DFT results

a trivalent germanium center (three Ge-Ge back bonds) plus added fluorine near the (001) Ge/Al2O3 boundary (0.5 Å into the Ge from interface 2, the lower (001) face of Ge against Al2O3) was studied in HSE06 (remark: one site in one model; shallow levels aren't counted; a lower structure may be missing; the defect moves or rebonds away from this site), where its defect charge stable across the Ge bandgap equals 0.00 e.